First-principles data

Au7PtPd (space group P-31m); DFT-LDA; calculated energy gap 0.0 eV
CrNb3ZrN5 (space group Imm2); SevenNet-l3i5 (machine-learned potential); average volume per atom 11 Å³ per atom